DFT results

Compound & Symmetry & System & Method & Remark & Result \\
\hline
scandium trialuminide & Pm-3m & substitutional Sc on the Al sublattice paired with a single Al vacancy & RPBE & the same calculation in r2SCAN missed its lab check on diffusion in compounds & migration barrier 1.00 eV; diffusion activation energy Q, E_f + Em, stoichiometric composition at 300 °C 3.57 eV \\
gaseous SiCl3(NH2) & - & name: aminotrichlorosilane & PBE0-D3(BJ)//ωB97X-D3(BJ) & not checked against measurements & IE_v 10.41 eV; IP_ad 9.86 eV; AEA 0.44 eV; first VDE of the corresponding monoanion 2.66 eV \\
a-Si3N4 with an areal density of 4.3 per nm² for NH2 and 4.3 per nm² for NH & - & reaction N-H* + Ru(EtCp)2 → N-Ru(EtCp)* + EtCpH (Ru(EtCp)2 = bis(ethylcyclopentadienyl)ruthenium) at a full inhibitor layer of HCOOH (bound by HCOOH + NH2* → CHO2* + NH3; 4.3 per nm²), less one molecule per cell,, 1.16 nm² surface unit cell, gas-phase pressure of 10 Pa & transition-state theory on optB88-vdW//r²SCAN+rVV10 & not checked against measurements; an unconfirmed saddle; crowded by its periodic images; its edge-sharing tetrahedra may be unusually reactive; one patch of a glass that a learned potential made; the slab has a lower form; with estimated vibrations & Arrhenius activation energy of the reaction from the adsorbed state at 250 °C 2.76 eV; decadic logarithm of the rate coefficient in s⁻¹ for reaction out of the adsorbed state at 250 °C -13.6 \\
O2 occupying one S site in an unsupported 1T-phase PtS2 monolayer & - & - & r²SCAN+rVV10 & - & equilibrium charge state at midgap 0.00 e \\
In-Zn-O in the amorphous phase (In:Zn at. ratio 1:5) & - & interstitial H (charge 0; as H on metal; nearest metals Zn at 1.7 Å, Zn at 1.7 Å, Zn at 2.6 Å, Zn at 2.8 Å and Zn at 2.9 Å) & HSE06 on r²SCAN geometries & not checked against measurements; a learned potential made the glass; this form is never the stable one in HSE06 & rms EPR linewidth ΔB_rms (whole pattern, In, Ga and H hyperfine structure) 14.5 mT; standard deviation of the full EPR spectrum due to In, Ga and H hyperfine splittings excluding the largest-contributing nucleus 3.5 mT; spin participation ratio (as a fraction of a cell of about 150 atoms) 0.052 \\
bare TiN(100) versus amorphous Al2O3 with 7.2 OH per nm² & - & initial uptake of bis(ethylbenzene)molybdenum after the inhibitor (dimethylamino)trimethylsilane (100 Pa; a layer with a one-molecule gap in each cell wherever it stays), precursor at 10 Pa & transition-state theory on optB88-vdW//r²SCAN+rVV10 (no better than guessing on published processes) & r2SCAN+rVV10 missed its lab check on sticking probabilities; first steps on ideal surfaces, not a film's selectivity; one patch of a glass that a learned potential made; the limits are for a further step that takes 1 s or no time; the slab has a lower form; this approach missed its lab check on selectivity & lower limit of the base-10 logarithm of the rate of uptake on TiN(100) relative to that on Al2O3 at 150 °C 7.0; upper-bound log10 uptake-rate ratio TiN(100)/Al2O3 at 150 °C 19.1 \\
adsorbed Ru monomer on graphene & - & - & r²SCAN+rVV10 & this method missed its lab check on metal adatoms & E_ads (vs. isolated atom, negative = bound) -1.402 eV \\
OH-terminated amorphous HfO2 (6.7 OH nm⁻²) & - & reaction HfCl4 → HfCl3* + Cl* at a full inhibitor layer of trimethoxy(propyl)silane (bound by Si(nPr)(OMe)3 + H* → SiC5H13O2* + CH4O; 2.5 per nm²), 1.19 nm² surface unit cell, gas-phase pressure of 10 Pa & transition-state theory on ωB97M-V//r²SCAN+rVV10 & not checked against measurements; from a constrained structure, not a true saddle; in the adsorbed product the ligand only bridges to the surface; one patch of a glass that a learned potential made; the top may be a constrained point on the way into the layer; with estimated vibrations & log10(k_rev/s⁻¹) at 250 °C 4.2 \\
a-InGaZnO (In:Ga:Zn = 1:1:2) & - & In atom (bonded to 6 O; 3.15 Å from the defect) at an O vacancy holding one H (charge -1; as H on metal; the missing O was bonded to 1 In, 1 Ga and 2 Zn; nearest metals In at 1.7 Å, In at 2.1 Å, Zn at 2.2 Å, Ga at 2.7 Å and Zn at 3.2 Å) & HSE06 on r²SCAN geometries & such values missed their lab check, which had only other elements; a learned potential made the glass; metals trap two of the electrons, and in HSE06 such forms are almost never as stable as charge +1; includes a lasting rearrangement of the glass & ¹¹⁵In C_Q -281 MHz \\
Si DB with three Si nearest neighbours near the interface of Si(001)/SiO2/HfO2 & - & 0.6 Å into the Si from interface 4, the lower (001) face of Si against SiO2, total charge 0, reaction: Si• + H2O → Si-OH + H & RPBE & one path at one site in one model; the released atom ends up bonded, not free; not checked against measurements & forward barrier height 1.08 eV; ETS − EFS 0.71 eV; EFS − EIS 0.37 eV \\
CH3CH* → CH2CH* + H* on Mo(111) & - & - & RPBE//rev-vdW-DF2 & not checked against measurements & ΔE_rxn (species adsorbed separately) -0.29 eV \\
Pca2₁ Hf0.5Zr0.5O2 with 3.12% Ca on cation sites, compensated by vacancies on 1.56% of O sites & - & (111) film with εxx = εyy = -3% in the film plane, one Zr16Hf15CaO63 SQS supercell, homogeneous reversal via space group Pbcm, O atoms traversing the cation planes & HSE06 on r²SCAN+rVV10 geometries & - & computed band gap Eg (at the transition state) 4.92 eV \\